{"compound": "InMg16O48Sn15", "space_group": "R3, no. 146", "method": "r2SCANh", "density [g/cm3]": 5.65, "decomposition energy (negative if stable) [meV per atom]": 36}
{"compound": "La24O60Ti11Zr", "space_group": "Pm, no. 6", "method": "DFT-r2SCAN", "density [g/cm3]": 5.45, "decomposition energy (negative if stable) [meV per atom]": 3, "cohesive energy Ec [eV per atom]": 7.04}
{"compound": "SrLa3Te4", "space_group": "Cmmm", "method": "r2SCAN+rVV10", "density [g/cm3]": 6.14, "decomposition energy (negative if stable) [meV per atom]": 26, "cohesive energy Ec [eV per atom]": 4.95, "density of states at the Fermi energy [per eV per atom]": 0.56}
{"compound": "II-Nb2Ni4O9", "method": "DFT-r2SCAN", "density [g/cm3]": 5.96, "decomposition energy (negative if stable) [meV per atom]": 10, "cohesive energy Ec [eV per atom]": 5.79}
{"compound": "Al3CuEr3Ga2", "space_group": "P-62m, no. 189", "method": "DFT-r2SCAN", "density [g/cm3]": 7.59, "decomposition energy (negative if stable) [meV per atom]": -50, "density of states at the Fermi energy [per eV per atom]": 0.46}
{"compound": "2H-TaS2", "space_group": "P63/mmc", "method": "rev-vdW-DF2", "density [g/cm3]": 6.94, "decomposition energy (negative if stable) [meV per atom]": 6, "density of states at the Fermi energy [per eV per atom]": 0.83, "expt.": "density 6.86 g/cm³ (hexagonal)"}
{"compound": "LiAsN2", "space_group": "Pna21", "method": "DFT-r2SCAN", "density [g/cm3]": 4.21, "decomposition energy (negative if stable) [meV per atom]": 43, "cohesive energy Ec [eV per atom]": 3.76}
{"compound": "Dy5Tl3", "space_group": "P63/mcm, no. 193", "method": "DFT-r2SCAN", "density [g/cm3]": 10.26, "decomposition energy (negative if stable) [meV per atom]": 14, "density of states at the Fermi energy [per eV per atom]": 1.07}